| Formula | Case | Method | Shortest distance from the molecule's H to the surface's Ru [Å] | Elongation of the molecule's most stretched Si-N bond on adsorption [%] | Net Bader charge of the adsorbed molecule [e] |
|---|---|---|---|---|---|
| Ru(0001) (clean surface) | (diethylamino)trimethylsilane adsorbed, surface cell area 1.01 nm² | r²SCAN+rVV10 | 2.09 | 5 | 0.03 |